Ag2CuSnS4 (space group I-4)
functional: r2SCAN meta-GGA
real part ε1 of the complex permittivity for 633 nm light: 5.8
ε″(633 nm): 0.89